[r2SCAN+SOC] Ga5InN5Sb (space group P3m1): near-Fermi-level density of states (DOS, window half-width ≈ 0.4 eV) = 0.095 states/eV per atom
[HSEsol] ZrHf5N5 (space group C2/m), neutral missing N atom (site 1 of 3), cell size N_atoms = 33: near-Fermi-level density of states (DOS, window half-width ≈ 0.4 eV) = 0.319 states/eV per atom
[r2SCAN meta-GGA] eta2-AlCu (space group C2/m), Ga substituting for Cu (site 2 of 3), 20% Ga: near-Fermi-level density of states (DOS, window half-width ≈ 0.4 eV) = 0.262 states/eV per atom
[r2SCAN+rVV10] indium antimonide (InSb) (space group P3m1), Pd incorporated on the In sublattice, sublattice concentration 1/18 (remark: doubtful: it includes the strain energy of another functional's geometry): substitution energy = 1.06 eV
[DFT (PBEsol)] Ir8V, (110)-oriented slab, roughly 11 Å in thickness, a {100} face of the cubic parent, outermost iridium substituted with cobalt: net magnetization = 0.50 μB/atom
[HSE06+D3(BJ)] TiZrHf2Te8 (space group C2/m): calculated band gap = 0.00 eV
[DFT (PBEsol)] Pt2Si (space group P31m), Ru substituting for Pt (11-fold site), 1 in 18: substitution energy = 0.77 eV
[optB88-vdW] Fe3CrNb2 (space group R-3m), Sb incorporated on the Cr sublattice, sublattice concentration 1/4: near-Fermi-level density of states (DOS, window half-width ≈ 0.4 eV) = 1.301 states/eV per atom, degree of spin polarisation around E_F = -11.35 %, total magnetic moment per cell = 5.872 Bohr magnetons, largest local spin magnetic moment μ_spin = 0.713 Bohr magnetons
[MS1] Ga2Rh4FeAg (space group P4/mmm): near-Fermi-level density of states (DOS, window half-width ≈ 0.4 eV) = 0.495 states/eV per atom, degree of spin polarisation around E_F = -10.18 %, largest local spin magnetic moment μ_spin = 3.328 Bohr magnetons
[DFT (PBEsol)] AlCu2Ni (space group I-4m2): near-Fermi-level density of states (DOS, window half-width ≈ 0.2 eV) = 0.428 states/eV per atom, mean carrier speed at the Fermi energy = 6.541 10⁵ m/s, VRH shear modulus G = 60.98 GPa, isotropic Young's modulus in the Voigt–Reuss–Hill (VRH) scheme = 163.4 GPa, elastic stiffness c11 = 211.5 GPa, elastic stiffness c12 = 140.3 GPa
[HSE06 hybrid DFT] Ba4P2S (space group I41/amd), neutral Ba vacancy, 28-atom cell (remark: doubtful: differences from other cells or methods may come from unequal k-meshes, smearings or other settings): largest local spin magnetic moment μ_spin = 0.283 Bohr magnetons
[TASK] Zn2MgS3 (space group P31m), neutral missing S atom (next to 1 Mg and 3 Zn), cell size N_atoms = 36: calculated widest DOS gap near the Fermi level E_F = 3.152 eV, calculated occupied-unoccupied gap = 3.152 eV